Simulation summary

Ta$_{3}$Mn$_{8}$Mg (P3m1, No. 156) by GAM (remark: doubtful: it includes the strain energy of another functional's geometry) => formation energy 0.2 eV per atom